At the r2SCAN+rVV10 level, one CO2 molecule in amorphous SiO2 of low density (at one cell's bottleneck, in a ring of 9 Si and 9 O atoms, centred 2.34 Å from the nearest atom of the undisturbed glass, closest contact C to O 2.56 Å, at the transition state) (remark: the glass is a bond-switching model) shows a 7th largest harmonic wavenumber of the guest species with the host immobilized of 100 cm⁻¹ and a 8th largest harmonic wavenumber of the guest species with the host immobilized of 80 cm⁻¹.